First-principles data

* Sr2CaSnTe4 in P2/m, (111) surface, ending in Sr2CaSnTe4 over Sr2CaSnTe4: r²SCAN+rVV10 tensile surface stress averaged over directions 0.5 N/m